Computed values

RPBE//r2SCAN+rVV10 run on (112̄0) facet of α-AlF₃, reaction AlCl2* + F* + HCl(g) → AlCl3* + HF(g) at a top Al atom (originally bonded to 5 F), 1.39 nm² cell (remark: not checked against measurements; a state may be metastable) finished: reaction energy of the ligand's uptake = 1.10 eV
HISS run on amorphous gallium zinc oxide (1:1 Ga:Zn) with one O replaced by Cl, at an O site originally bonded to Ga at 1.84 Å, Ga at 1.89 Å, Zn at 1.91 Å (remark: a learned potential made the glass; not checked against measurements; one site in one model; includes a lasting rearrangement of the glass) finished: (+/-) CTL below the CBM = 0.42 eV
r2SCAN+rVV10 run on SiCl4 adsorbed on fluorinated bixbyite Y2O3(111), with 3.1 bridging F per nm², coverage 0.52 per nm², intact (remark: at best metastable, as a reacted form is lower in r2SCAN+rVV10) finished: energy cost of deforming the surface to its adsorbed geometry = 1.42 eV, ΔE_def of the adsorbate = 3.44 eV, interaction energy of the strained adsorbate and surface in the distortion/interaction analysis = -6.58 eV, E_ads,nl (nonlocal dispersion part of the adsorption energy) = -0.45 eV, change in vibrational zero-point energy (ZPE) due to adsorption = 0.02 eV, highest adsorbate harmonic frequency = 878 cm⁻¹
rev-vdW-DF2//r2SCAN+rVV10 run on a-Si₃N₄ with 4.3 NH₂/nm² and 4.3 NH/nm², dichlorobis(cyclopentadienyl)hafnium adsorbed, 1.16 nm² cell (remark: not checked against measurements; one patch of a glass that a learned potential made; the reference surface relaxed to a lower form; the slab has a lower form) finished: molecular adsorption energy (negative if bound) = -0.85 eV
B3LYP-D4/C-PCM run on second intermediate in the aqueous cleavage of the Si-Si bond of Si(SiH3)2(OH)-SiH3 (a cluster model of silicon) by water, 6 further explicit waters, in pure water, associative path; at this point: with the bond broken and a new group on the center finished: internuclear distance of the scissile Si–Si bond to the leaving group = 4.206 Å
PBEsol run on polar orthorhombic (Pca21) HfO2 with Sr on 3.12% of the cation sites and compensating vacancies on 1.56% of the O sites, (001) film at -2% biaxial strain, one quasi-random Hf31SrO63 cell, single domain, axis 1 the long one and 3 along the polarization as counted from fluorite (remark: not checked against measurements) finished: stiffness coefficient C44 = 91 GPa, stiffness coefficient C55 = 94 GPa, stiffness coefficient C66 = 135 GPa
r²SCAN run on amorphous InGaO_x (In/Ga = 1/2), 14 O atoms (those within 4 Å of the defect) at an O vacancy (charge +2; the missing O was bonded to 2 In and 1 Ga; nearest metals Ga at 2.1 Å, In at 2.4 Å, In at 2.7 Å, Ga at 3.0 Å and Ga at 3.4 Å) (remark: not checked against measurements; a learned potential made the glass; without the cell's charged background, about 0.2 eV higher per unit of positive charge) finished: average initial-state O 1s core-level binding energy shift relative to the same atoms in the defect-free structure = 0.33 eV
HSE06 on r2SCAN geometries run on amorphous InGaO_x (In/Ga = 1/1), O atom (bonded to 2 In and 2 Ga at 1.90 to 2.39 Å), defect-free, quenched sample 2 (remark: such values missed their lab check; a learned potential made the glass) finished: ¹⁷O quadrupole coupling constant (C_Q) = 3.55 MHz
HSE06 on r2SCAN geometries run on amorphous GaZnO_x (Ga/Zn = 2/1), O atom (bonded to 3 Ga; 2.70 Å from the defect) at an O vacancy holding one H (charge -1; as H on metal; the missing O was bonded to 3 Ga; nearest metals Ga at 1.4 Å, Ga at 1.6 Å, Ga at 2.2 Å, Ga at 3.4 Å and Zn at 3.4 Å) (remark: such values missed their lab check; a learned potential made the glass; metals trap two of the electrons, and in HSE06 such forms are almost never as stable as charge +1) finished: ¹⁷O quadrupole coupling constant (C_Q) = 5.14 MHz
r2SCAN+rVV10 run on amorphous TiO₂ surface bearing 4.1 OH groups per nm², reaction O-H* + Hf(NMe2)4 → O-Hf(NMe2)3* + HNMe2 (Hf(NMe2)4 = tetrakis(dimethylamido)hafnium) at a full inhibitor layer of aniline (bound by aniline + OH* → C6H6N* + H2O; 2.7 per nm²), less one molecule per cell,, 1.46 nm² cell (remark: not checked against measurements; one patch of a glass that a learned potential made) finished: E(adsorbed products) − E(separated reactants) = -3.20 eV
optB86b-vdW run on van der Waals stack of two oppositely oriented ZrSe₂ monolayers in the AbC AcB arrangement, at -2% biaxial strain, sites lettered from the bottom, anions in capitals (remark: not checked against measurements; rough, as the gap is nearly or fully closed) finished: Δφ (electrostatic potential in vacuum, above minus below) = 86.2 mV, rigid-layer shear mode frequency = 13.4 cm⁻¹, interlayer breathing mode of rigid layers = 32.2 cm⁻¹, electrostatic potential offset Δφ of the upper layer relative to the lower (averaged over atomic positions) = 71.4 mV
rev-vdW-DF2//r2SCAN+rVV10 run on H-covered (0001) surface of In₀.₂₅Ga₀.₇₅N, reaction Mg(C5H5)2(g) + H* → MgC5H5* + C5H6(g) (exchange with a surface group; the molecule's C atom bonds to the surface group's H atom, and the rest of the molecule stays on the surface) at a surface Ga atom, H on three top atoms in four, 1.11 nm² cell (remark: not checked against measurements; one random arrangement of the alloy) finished: adsorption energy of the reactant before it reacts (negative values mean binding) = -0.84 eV, reaction energy with both reactants and products at infinite separation = 0.47 eV, reaction energy from separated reactants to adsorbed products, before desorption = -0.22 eV, ΔE_des of the gaseous product = 0.69 eV